{"compound": "Si2ON2", "space_group": "Cmc21", "system": "F on N's site, in the growth that favours it most, with chemical potentials relative to the elements of -4.26 eV for F and -2.29 eV for N", "method": "r²SCAN with HSE06 band edges", "remark": "an unsure finite-size correction; not checked against measurements", "formation energy (charge -3, Fermi level at VBM) [eV]": 20.34}
{"compound": "HfO2/nitrided SiO2 on Si(001)", "system": "model's 21 O atoms bonded to two Si in the amorphous SiO2 on the channel's upper face in a stack", "method": "PBEsol on HSE06 geometries", "remark": "atoms' shifts narrowly missed their lab check; one small model of the interface", "mean ΔEB(O 1s) (initial state, relative to mean EB inside amorphous SiO2 on the channel top surface) [eV]": 0.01, "lowest oxygen 1s binding-energy shift without final-state effects, measured from the mean line position inside the amorphous SiO2 on the channel's upper surface [eV]": -0.42, "highest O 1s binding-energy shift in the initial-state approximation, referenced to the average inside the amorphous SiO2 on top of the channel [eV]": 0.36}
{"compound": "InP(100)-(2×2), ending in P dimers with one H each", "system": "band of the P-H stretch of PH bonded to two In and P (4 modes per cell), 1.4 nm² cell", "method": "rev-vdW-DF2", "remark": "not checked against measurements", "absolute IR intensity A per cell (E-field perpendicular to the surface) [km/mol]": 13}
{"compound": "amorphous SiO2 with 4.1 OH/nm²", "system": "reaction O-H* + Ru(tmm)(CO)3 → O-Ru(CO)3(tmm·H)* (Ru(tmm)(CO)3 = tricarbonyl(trimethylenemethane)ruthenium) at a full inhibitor layer of trimethoxy(propyl)silane (bound by Si(nPr)(OMe)3 + H* → SiC5H13O2* + CH4O; 2.8 per nm²), supercell area of 1.45 nm²", "method": "rev-vdW-DF2//r²SCAN+rVV10", "remark": "not checked against measurements; from a constrained structure, not a true saddle; one patch of a glass that a learned potential made; the slab has a lower form; the true top may be higher", "TS energy relative to separated reactants [eV]": 1.91, "ETS − EIS, with the adsorbed state as initial state (IS) [eV]": 2.31, "ETS(inhibited) − ETS(uninhibited), each at its best site [eV]": 1.68}
{"compound": "amorphous 1:4:1 indium-gallium-zinc oxide", "system": "In atom (bonded to 5 O; 2.91 Å from the defect) at an O vacancy (charge +2; the missing O was bonded to 1 In and 2 Ga; nearest metals Ga at 2.1 Å, Ga at 2.3 Å, Ga at 2.5 Å, In at 2.9 Å and Ga at 2.9 Å)", "method": "HSE06 on r²SCAN geometries", "remark": "such values missed their lab check, which had only other elements; a learned potential made the glass", "¹¹⁵In quadrupolar coupling constant C_Q [MHz]": -157}
{"compound": "amorphous Al2O3 with 7.2 OH/nm²", "system": "reaction O-[C4H12NSi]* + AlMe3 → O-AlMe2* + [C4H12NSi]Me (AlMe3 = trimethylaluminium) at a full inhibitor layer of bis(dimethylamino)dimethylsilane (bound by SiMe2(NMe2)2 + H* → SiC4H12N* + C2H7N; 1.8 per nm²), less one molecule per cell,, 10 Pa gas pressure, 1.11 nm² cell", "method": "transition-state theory on optB88-vdW//r²SCAN+rVV10", "remark": "not checked against measurements; from a constrained structure, not a true saddle; one patch of a glass that a learned potential made; other bonds change too; the slab has a lower form; with estimated vibrations", "log10 of the site-normalized net reaction rate in s⁻¹ at 150 °C, with competing channels neglected": -3.1, "log10 of the site-normalized net reaction rate in s⁻¹ at 250 °C, with competing channels neglected": 0.0, "log10 of the site-normalized net reaction rate in s⁻¹ at 350 °C, with competing channels neglected": 0.8}
{"compound": "gas-phase protolysis Mo(CH2CHCH2)Cp(CO)2 + CH3OH → Mo(CH3O)Cp(CO)2 + CH3CHCH2", "method": "PW6B95-D3(BJ)//ωB97X-D3(BJ)", "remark": "the same calculation in ωB97M-V missed its lab check on transition metals' reaction enthalpies", "ΔH_rxn at 298 K [kJ/mol]": 51.3}
{"compound": "gaseous InI3", "system": "name: indium triiodide", "method": "r²SCAN-D4//ωB97X-D3(BJ)", "remark": "not checked against measurements; probably a little low, as the bonds to iodine come out too short", "EA (vertical) [eV]": 1.29, "E(neutral) − E(anion) at the anion's equilibrium geometry [eV]": 3.10}
{"compound": "gaseous CoCp(N2)", "system": "name: (cyclopentadienyl)(dinitrogen)cobalt", "method": "r²SCAN-D4//ωB97X-D3(BJ)", "remark": "not checked against measurements", "adiabatic IP [eV]": 7.20, "electron affinity E(optimized neutral) − E(optimized anion) [eV]": 0.84}
{"compound": "the gas-phase dissociative ionization e⁻ + AcOEt → CH3C(O)OCH2⁺ + CH3 + 2 e⁻", "system": "parent molecule: ethyl acetate", "method": "PBE0-D3(BJ)//ωB97X-D3(BJ)", "thermochemical onset at 0 K [eV]": 11.04}
{"compound": "AlMe3 adsorbed on chlorinated rutile TiO2(110), with 2.6 terminal Cl and 2.6 bridging Cl per nm²", "system": "coverage 0.87 per nm², reacted: split into AlCH3 (on Cl and O) and C2H6 (unbound), 2 Al-C bonds opened and 1 C-C bond formed", "method": "rev-vdW-DF2//r²SCAN+rVV10", "remark": "not checked against measurements; electrons probably enter the slab's conduction band, so it's sensitive to the cell and method; depends on the slab's thickness; counts from the monomer, though the vapour can be largely dimers; other products may be lower", "reactive adsorption energy relative to the gas-phase molecule (negative = exothermic) [eV]": -3.28}
{"compound": "germanium (space group Fd-3m) with a substitutional tellurium concentration of 1.4×10²¹ atoms/cm³ (3.12 at.%)", "system": "neutral dopants in a periodic supercell, undoped r2SCAN lattice parameters, without SOC, CBM taken at L", "method": "HSE06 on r²SCAN geometries", "remark": "not checked against measurements; the band edge that is followed isn't the host's outermost in this method", "theoretical undoped host band gap [eV]": 0.733}
{"compound": "the reaction MoCp2Cl* → MoCp2* + Cl* on Mo(110)", "method": "rev-vdW-DF2", "remark": "this method puts whole depositions too far uphill", "reaction energy relative to isolated adsorbed species, without coadsorbate interactions [eV]": -0.26}
{"compound": "amorphous In-Ga-O with In:Ga = 3:1", "system": "Ga atom (neighbours O at 1.82, 1.83 and 1.85 Å; H at 1.63 Å; nearest metal Ga at 3.23 Å; 1.63 Å from the defect) at an O vacancy holding one H (charge +1; as H on metal; the missing O was bonded to 3 In and 1 Ga; nearest metals Ga at 1.7 Å, In at 2.2 Å, In at 2.5 Å, Ga at 3.3 Å and In at 3.4 Å)", "method": "r2SCAN", "remark": "such values missed their lab check; a learned potential made the glass", "nuclear quadrupole coupling constant C_Q of ⁷¹Ga [MHz]": -7.8, "ηQ": 0.51}
{"compound": "bare Ir(111) slab", "system": "surface Ir atom (bonded to H and 9 Ir, and to C of the adsorbate; level with the adsorbate-free surface's top heavy atom; one of 2 alike) beside reacted SiMe3(NHSiMe3) (split into C4H13NSi2 (on Ir) and 2 × CH3 (on Ir)), adsorption density 0.98 nm⁻²", "method": "r²SCAN ΔSCF on r²SCAN+rVV10 geometries", "remark": "its lab check passed, but had no case like this; other products may be lower", "Ir 4f7/2 core-level binding energy relative to EF (calibrated against one experimental peak) [eV]": 60.86, "Ir 4f7/2 chemical shift referenced to the substrate's own Ir 4f7/2 line [eV]": 0.05, "Ir 4f7/2 initial-state shift vs. the substrate line [eV]": -0.10, "final-state (screening) contribution to the Ir 4f7/2 binding energy shift from the substrate line [eV]": 0.15}
{"compound": "CH3CH2CH2CH(ads) → CH3CH2CH2C(ads) + H(ads) on the Ni(111) surface", "method": "rev-vdW-DF2", "remark": "not checked against measurements", "reaction energy relative to isolated adsorbed species, without coadsorbate interactions [eV]": -0.63}
{"compound": "Ru(0001) (clean surface)", "system": "tricarbonyl(1,3-cyclohexadiene)ruthenium adsorbed on a full inhibitor layer of bis(dimethylamino)dimethylsilane (bound by SiMe2(NMe2)2 → SiC6H17N2* + ½ H2; 1.9 per nm²), supercell area of 1.57 nm²", "method": "rev-vdW-DF2//r²SCAN+rVV10", "remark": "not checked against measurements; it binds more strongly between the inhibitors", "adsorption energy for molecular (undissociated) adsorption, negative if favorable [eV]": -0.49}
{"compound": "single gas-phase pair of neutral Sn and Ta atoms", "system": "lowest state found, φ defined by V(r) = (Z_1Z_2e²/4πε_0r)φ(r)", "method": "scalar-relativistic r²SCAN", "remark": "not checked against measurements; lacks spin-orbit coupling, which matters here", "screening function of the repulsive pair potential at 1.1 Å": 0.00376, "screening function of the repulsive pair potential at 1.2 Å": 0.00269, "screening function of the repulsive pair potential at 1.3 Å": 0.00191, "screening function of the repulsive pair potential at 1.4 Å": 0.00135, "screening function of the repulsive pair potential at 1.5 Å": 0.000950, "screening function of the repulsive pair potential at 1.6 Å": 0.000660}
{"compound": "Nd-doped layered hexagonal AlN (33.3% of cation sites, layers held flat)", "system": "fully relaxed, single Al32Nd16N48 SQS", "method": "r2SCAN", "remark": "not checked against measurements", "energy above the wurtzite phase [meV per formula unit]": 287.1}
{"compound": "gaseous SiCpMe3", "system": "name: (cyclopentadienyl)trimethylsilane", "method": "binary-encounter-Bethe (BEB) theory on Hartree-Fock orbitals with an ωB97M-V threshold", "remark": "not checked against measurements", "peak electron-impact total ionization cross section (TICS) [Å²]": 22.8, "electron energy at the ionization cross section maximum [eV]": 72}
{"compound": "wurtzite aluminium nitride", "space_group": "P6_3mc, hexagonal", "system": "C_N-V_N complex, ground-state configuration along the migration path", "method": "PBEsol", "remark": "a rival form or path lies close; not checked against measurements", "Ω_rel at q = 0 [Å3]": 2.4}
{"compound": "prereaction complex for the ligand exchange ZrCl4(g) + SiH(CH3)3(g) → ZrHCl3(g) + SiCl(CH3)3(g)", "system": "singlet spin state", "method": "ωB97X-D3(BJ)", "Zr–Cl distance (bond broken in the reaction) [Å]": 2.34, "Mayer bond order for the zirconium–chlorine bond that undergoes cleavage in the reaction": 1.06, "Si–H distance (bond broken in the reaction) [Å]": 1.51, "Mayer bond order for the silicon–hydrogen bond that undergoes cleavage in the reaction": 0.69, "r(Zr–H) for the bond made in the reaction [Å]": 2.14, "Mayer bond index of the Zr-H bond that the reaction creates": 0.21}
{"compound": "HfCl4 adsorbed on Si(110), with one H on each top Si atom", "system": "coverage 0.80 per nm², intact", "method": "RPA@PBEsol//r²SCAN+rVV10", "remark": "not checked against measurements", "adsorption energy (negative if bound) [eV]": -0.31}
{"compound": "water attack on cluster-modeled GaP (Ga(OH)2(H2O)-PH2) with Ga-P bond rupture in aqueous solution", "system": "+4 explicit H2O, pure H2O, hydrolysis", "method": "B3LYP-D4/C-PCM", "remark": "this method missed its lab check; the metal has fewer neighbors than in many solids, so may react far more easily than its film; the metal may hold too few waters; ωB97M-V's barriers on metals are below measured ones", "Gibbs free energy rise ΔG (25 °C, between the two barrier-defining points of ωB97M-V) [kJ/mol]": 64.6}